First-principles data

According to DFT (r2SCAN), TaSiAs(011) [Pnma, No. 62] has a surface energy per unit area of 1.65 J/m^2.
At the DFT (r2SCAN) level, Ba5W4O15(0001) [P-3m1, No. 164] (remark: on (0001), next to Ba and O) shows an energy barrier for dissociating gaseous H2 on the surface (r²SCAN) of 2.41 eV and a transition-state energy ETS for dissociative adsorption of H2 (r²SCAN) of 2.41 eV.
According to DFT (r2SCAN), Pd5Ge3(22-1) [C2/c, No. 15] has a surface energy per unit area of 1.02 J/m^2.
At the r²SCAN+U level, TiOsCl6 [Fdd2, No. 43] shows a G-modulus of 20 GPa and a Young's modulus (Y) of 49 GPa.
At the hybrid DFT (HSE06) level, thoreaulite (SnTa2O6) shows a formation energy from the elements of -2.58 eV/atom.
At the DFT (r2SCAN) level, Co7Al3 [C2/m, No. 12] shows a volumetric mass density of 7.17 g/cm3, a decomposition energy (negative if stable) of 34 meV atom⁻¹, an E_coh per atom of 4.67 eV/atom and a N(EF) of 0.51 per eV per atom.
At the DFT (r2SCAN) level, Ir2Si2O7 [C2/m, No. 12] shows a magnetic moment of 0.00 μ_B/atom.
According to DFT (r2SCAN), the (21-32) surface of Sr2Th3Si3C [P63/mcm] has a surface energy per unit area of 1.04 J/m^2.
Measurements on WO2 (P21/c) find a cohesive energy of 6.71 eV per atom (heats of formation). Measurements on WO2 (monoclinic, P21/c) find a density of 10.8 g/cm³ (298 K). At the r²SCAN+rVV10 level, tungsten(IV) oxide (WO2) [P6_3/mmc, No. 194] shows a volumetric mass density of 10.54 g/cm3 and an E_coh per atom of 6.79 eV/atom.
At the DFT (r2SCAN) level, Li2Y14SnSi15 [Pmm2] shows an elongation of the Wulff shape of 1.22, a flatness of the equilibrium crystal shape of 1.5, a Wulff area ratio A_{hkl}/A_total for the dominant form of 43 %, a ⟨γ⟩_Wulff of 0.91 J/m^2, a ΔEf (5 nm particle) of -0.627 eV/atom and a sphericity (Wulff construction) of 0.83.
At the DFT (r2SCAN) level, ZrN2 [I4/mcm, No. 140] shows a volumetric mass density of 6.57 g/cm3, a decomposition energy (negative if stable) of 456 meV atom⁻¹, an E_coh per atom of 6.03 eV/atom and a N(EF) of 0.13 per eV per atom.
At the DFT (r2SCAN) level, BaTm2O4 [Pnma, No. 62] shows a self-trapped hole (STH) level above Ev of 1.47 eV and a self-trapping energy EST of a hole of 0.44 eV.
According to r²SCAN+rVV10, RbLa2InGeTe2(0001) [P6_3/mmc, No. 194] (remark: perhaps lowered by a distortion) has a surface energy per unit area of 0.58 J/m^2.
According to DFT (r2SCAN), CaLaGaHfO6(010) [Pc, No. 7] (another cut) has a surface energy per unit area of 1.40 J/m^2.
At the r²SCAN+rVV10 level, K2Zn13Se14 [P-4m2, No. 115] shows a bulk elastic modulus of 58 GPa.
At the the study of doping limits (r²SCAN, against HSE06's band edges) level, RbPrO2 [R-3m, No. 166] shows a Fermi-level limit for hole doping, measured upward from the top of the valence band of 0.79 eV and an n-type doping limit below the conduction band minimum of 0.61 eV.